zinc-blende AlAs
functional: GGA-PBEsol
polycrystalline longitudinal sound velocity: 5.819 km/s
transverse acoustic velocity v_T in polycrystalline form: 3.269 km/s
Θ_D (elastic): 381.3 K
measured: longitudinal speed of sound 5.7 km/s (approximate, derived from GaAs/AlAs superlattice line frequencies with elastic model, along growth axis, Raman folded acoustic phonons), Debye temperature 417 K (cubic, 300 K)

Na₂MnCl₄ [Pbam, orthorhombic]
functional: PBE+U
magnetic moment: 0.7 μB per atom

Al₂Ga₂Te₂SeS, two-dimensional (2D) nanosheet
functional: GGA-PBEsol
formation energy from the elements: -0.5 eV atom⁻¹

SiSn [P-6m2], (0001) surface, 20.9 Å film, hydrogen-capped
functional: HSE06@PBE
conduction band minimum below the vacuum level: 3.8 eV

fcc Pd, point defect Ag(Pd), 1 in 27
functional: r²SCAN
remark: doubtful: it includes the strain energy of another functional's geometry
substitution energy E_sub: -0.1 eV

metacinnabar (HgS), (110) surface plane, 8.3 Å film
functional: vdW-DF-cx
VBM depth below vacuum: 5.7 eV
measured: HgS (phase not stated): ionisation energy 5.9 eV (photoelectric threshold)

(100) YTeF surface [P4/nmm, tetragonal], 6.1 Å film
functional: PBE0@PBE
calculated energy band gap: 2.8 eV

(110) TiNiCuZn surface [P4mm, tetragonal], 8.6 Å film
functional: r2SCAN+rVV10
electronic density of states near the Fermi level (within about 0.2 eV): 0.669 states/eV per atom

wolframite-type ScTaO₄
functional: B3LYP
calculated minimum direct band gap: 6.104 eV

Mo₃Se₂STe₃, two-dimensional (2D) nanosheet
functional: WC
calculated energy band gap: 1.3 eV

CdGeBr₄Cl₂, two-dimensional (2D) nanosheet
functional: GGA-PBEsol
conduction band minimum below the vacuum level: 5.2 eV

PtSe₂, neutral point defect Va(Se) in a sheet, 36-atom cell, Se-rich
functional: PET-OMAD-S (machine-learned potential)
formation energy E_f: 2.0 eV

gamma-InSe [R3m]
functional: r2SCAN+D3(BJ)
remark: doubtful: it includes the strain energy of another functional's geometry
formation energy from the elements: -0.7 eV atom⁻¹
measured: formation enthalpy -118 kJ/mol (rhombohedral, 298 K)

Ru3Pt [Pm-3m]
functional: GGA-PBEsol
mean atomic volume: 14 Å3/atom

(100) Ga₂PSb surface [Pmn2₁, orthorhombic], 8.3 Å film
functional: LDA
remark: doubtful: it includes the strain energy of another functional's geometry
specific surface energy: 0.6 J m-2

Sn₃Ge₂ [Cm, monoclinic], neutral point defect Va(Sn) (site 2 of 6), 30-atom cell, Ge-rich
functional: GGA-PBE
remark: doubtful: it includes the strain energy of another functional's geometry
formation energy E_f: 0.4 eV

Nb₃CN₂ [P6̄m2, hexagonal], point defect P(C), 1 in 4
functional: GGA-PBEsol
lattice constant a: 2.992 angstrom
c-axis lattice parameter: 8.674 angstrom
average nearest-neighbor distance at the 6-coordinate dopant site: 2.350 angstrom
ΔV_atom/V_atom: 3.486 %

GeSb₂S₄ [R3m, rhombohedral], point defect I(S) (site 3 of 4), 1 in 16
functional: rev-vdW-DF2
substitution energy E_sub: 1.2 eV

wurtzite CdS [P63mc], neutral Cd interstitial, 36-atom cell, S-rich
functional: PBE+D3(BJ)
remark: doubtful: it includes the strain energy of another functional's geometry
formation energy E_f: 3.8 eV

ZrTiSi2 [Pmc21]
functional: LDA
remark: doubtful: it includes the strain energy of another functional's geometry
formation energy from the elements: -0.9 eV atom⁻¹

wurtzite GaN, point defect O(N), under +2% of biaxial strain in the (0001) plane, 6.25% O
functional: GGA-PBEsol
lattice constant a: 3.245 angstrom
c-axis lattice parameter: 5.174 angstrom
average nearest-neighbor distance at the 4-coordinate dopant site: 2.044 angstrom
ΔV_atom/V_atom: 0.732 %

Pb₈Se₅S₃, two-dimensional (2D) nanosheet
functional: HSE
remark: doubtful
conduction band minimum below the vacuum level: 4.5 eV

BiSbSeTe₂ [P2/m, monoclinic], two-dimensional (2D) nanosheet, 1 layer
functional: r2SCAN+D3(BJ)
remark: doubtful
harmonic mean of the directional hole effective masses: 0.280 m_e

GaAlP2 [P3m1], (11-20) surface, 9.6 Å film
functional: HSE06+D3(BJ)
conduction band minimum below the vacuum level: 3.7 eV